{"compound": "Na5AgO4", "space_group": "C2/m", "method": "r²SCAN", "magnetic moment [μB per atom]": 0.00}
{"compound": "ordered Mg0.5Hg0.25Zn0.25S", "space_group": "I-42m", "method": "r²SCAN+rVV10", "magnetic moment [μB per atom]": 0.00}
{"compound": "Sc4P3Te", "space_group": "R-3m", "method": "r²SCAN", "magnetic moment [μB per atom]": 0.00}
{"compound": "CoZnGa", "space_group": "P4/nmm", "method": "r²SCAN", "magnetic moment [μB per atom]": 0.00}
{"compound": "Co5Al4Ge", "space_group": "P4/mmm", "method": "r²SCAN", "remark": "the magnetic order is undecided", "magnetic moment [μB per atom]": 0.00}
{"compound": "Ba3Mo2O8 (barium molybdenum oxide)", "space_group": "C2", "method": "r²SCAN+U", "magnetic moment [μB per atom]": 0.00}
{"compound": "Ca2CuGe2 (calcium copper germanide)", "space_group": "C2/m", "method": "r²SCAN", "magnetic moment [μB per atom]": 0.00}
{"compound": "MgLi2SiS4", "space_group": "Pmn2_1", "method": "HSE06", "magnetic moment [μB per atom]": 0.00}
{"compound": "SiF4", "space_group": "F-43m", "method": "r²SCAN", "magnetic moment [μB per atom]": 0.00}
{"compound": "Ge2As2Se5", "space_group": "P-3m1", "method": "vdW-DF-cx", "magnetic moment [μB per atom]": 0.00}
{"compound": "Ni-Ti-In compound Ni2TiIn", "space_group": "Fm-3m", "method": "revTPSS", "magnetic moment [μB per atom]": 0.00}
{"compound": "CoO2 (cobalt oxide)", "space_group": "C2/m", "method": "r²SCAN+U", "magnetic moment [μB per atom]": 0.00}